Task: estimate the CAM-B3LYP result for InScTe3 (Cmc21, no. 36).
Answer: theoretical smallest direct gap 3.679 eV

Q: What does HSE06 give for NaIrTe2 (P63/mmc) (+1.5% biaxial strain in the (0001) plane, other dimensions held)?
A: The theoretical smallest direct gap is 1.160 eV, the energy relative to the unstrained cell is 5.773 meV/atom and the mean in-plane stress, positive in tension is 2.308 GPa.